At the r²SCAN+U level, CdCo2F6 (space group P-31m) (remark: without LO-TO splitting) shows a highest phonon wavenumber at q = 0 (without LO–TO splitting) of 478 cm-1.